{"compound": "Ca3Mg4Au4", "space_group": "Immm", "method": "r2SCAN meta-GGA", "average Ca Bader charge [e]": 1.40, "average Mg Bader charge [e]": 1.43, "average Au Bader charge [e]": -2.48}
{"compound": "Cl3 Cs2 Tl1", "space_group": "R-3c, rhombohedral", "method": "r²SCAN+rVV10", "electron DOS mass mde [m₀]": 3.4, "effective density of states in the conduction band at room temperature [cm^-3]": 1.6e+20, "energy offset of the second conduction band from the first [eV]": 0.00, "hole mass [m₀]": 0.81, "mdh* [m₀]": 0.78, "effective density of states for holes at room temperature [cm^-3]": 1.7e+19}
{"compound": "Co1 Ir2 Nb1", "space_group": "Amm2, orthorhombic", "method": "r2SCAN meta-GGA", "main component Vzz of the EFG tensor at Co [×10²¹ V/m²]": 2.17, "electric field gradient asymmetry η at the cobalt nucleus": 0.68, "Co NQCC (absolute value) [MHz]": 22.1, "highest-frequency Co NQR line [MHz]": 4.50}
{"compound": "Cs2 K1 Se4 U1", "space_group": "P2/m, monoclinic", "method": "HSE06 hybrid DFT", "calculated energy band gap [eV]": 1.67}
{"compound": "Co1 K1 Na2 O4", "space_group": "I-42m, tetragonal", "method": "HSE06 hybrid DFT", "calculated energy band gap [eV]": 2.33}
{"compound": "pyrochlore Cd2Ru2O7", "method": "r2SCAN meta-GGA", "main component Vzz of the EFG tensor at Cd [×10²¹ V/m²]": -15.9, "electric field gradient asymmetry η at the cadmium nucleus": 0.05, "main component Vzz of the EFG tensor at Ru [×10²¹ V/m²]": 1.49, "electric field gradient asymmetry η at the ruthenium nucleus": 0.77, "Ru NQCC (absolute value) [MHz]": 16.6, "highest-frequency Ru NQR line [MHz]": 4.56}
{"compound": "N1 O1 Te2 Y3", "space_group": "Pnma, orthorhombic", "method": "r2SCAN meta-GGA", "4d orbital population per Y atom (occupied states)": 1.6, "occupied Y 4d band center relative to the valence band maximum [eV]": -2.83, "2p orbital population per O atom (occupied states)": 4.9, "occupied O 2p band center relative to the valence band maximum [eV]": -3.93, "2p orbital population per N atom (occupied states)": 4.1, "occupied N 2p band center relative to the valence band maximum [eV]": -1.94}
{"compound": "Al2 Ca3", "space_group": "C2/c, monoclinic", "method": "r2SCAN meta-GGA", "free-carrier plasma energy without interband screening [eV]": 2.75, "unscreened plasma energy (minimum over polarisation directions) [eV]": 2.51, "lowest-energy plasmon [eV]": 11.15, "plasmonic figure of merit −ε′/ε″ at 633 nm": 0.69, "αs (opaque sample) [%]": 39, "VLT (10 nm film) [%]": 37}
{"compound": "Au1 Ge1 Se1", "space_group": "Pca21, orthorhombic", "method": "r2SCAN meta-GGA", "resistivity–mean free path product along the worst axis [×10⁻¹⁶ Ω m²]": 30.1}
{"compound": "YPd4Cu3", "space_group": "P4/mmm", "method": "r2SCAN meta-GGA", "bulk modulus [GPa]": 144}
{"compound": "YbTi(PO4)2", "space_group": "C2/m", "method": "r²SCAN+U", "P–O nearest-neighbor distance [Å]": 1.51, "Ti–O nearest-neighbor distance [Å]": 1.92, "Yb–O nearest-neighbor distance [Å]": 2.28}
{"compound": "Co1 Ir2 La8 Ni1", "space_group": "Cmmm, orthorhombic", "method": "r2SCAN meta-GGA", "ωp [eV]": 2.57, "rms electron group velocity at EF [×10⁵ m/s]": 3.35, "resistivity–mean free path product (ρλ) [×10⁻¹⁶ Ω m²]": 26.5, "minimum unscreened plasma frequency [eV]": 2.17, "maximum plasma frequency [eV]": 2.94, "product of resistivity and electron mean free path along the most favourable axis [×10⁻¹⁶ Ω m²]": 21.5}